First-principles data

- Cu2Ga2Ge (P-3m1), on the lattice of Rh2Ga2Ge: PBEsol density of states within about 0.2 eV of the Fermi level 0.344 states/eV per atom, Drude plasma energy (mean over directions) 7.497 eV, Drude plasma energy (in the basal plane) 7.503 eV, Drude plasma energy (along c) 7.484 eV, resistivity times mean free path, ρλ (mean over directions) 9.286 10⁻¹⁶ Ω m², resistivity times mean free path, ρλ (in the basal plane) 9.231 10⁻¹⁶ Ω m²
- orthorhombic K4PdPtH4 (Cmmm, orthorhombic): HSE06 calculated smallest direct gap 1.751 eV
- monoclinic SnGe2Pb2 (Cm, monoclinic): LDA formation energy 0.16 eV per atom
- orthorhombic HfNbFe (Imma, orthorhombic): PBEsol formation energy -0.17 eV per atom
- monoclinic Mn3HgTe4 (Pm, monoclinic): PBEsol (remark: not the ground state) formation energy 0.07 eV per atom
- SrAg4Sb2 (R-3m), +2% uniaxial strain along [11-20]: PET-OMat-S (machine-learned potential) energy relative to the unstrained cell 0.967 meV/atom, uniaxial stress, positive in tension 0.726 GPa
- rhombohedral MoF3 (R-3c, rhombohedral): RPA@r2SCAN (remark: not the ground state) formation energy -2.33 eV per atom
- cubic AlIn3P4 (Pm-3m, cubic): PBEsol lowest optical phonon at the zone centre (negative if imaginary) 42.08 cm⁻¹
- tetragonal NiAgIn4 (P4/mmm, tetragonal): r2SCAN-L density of states within about 0.2 eV of the Fermi level 0.380 states/eV per atom
- trigonal Bi2STeBr2 (P3m1, trigonal): LDA electron effective mass 1.42 electron masses
- GeSi2 (I-4m2), +1.2% uniaxial strain along [001]: HSE06 calculated smallest direct gap 1.259 eV
- rhombohedral Pb2MgSnTe4 (R3m, rhombohedral), under biaxial strain of -1% in the (11-20) plane: r2SCAN lowest optical phonon at the zone centre (negative if imaginary) 31.97 cm⁻¹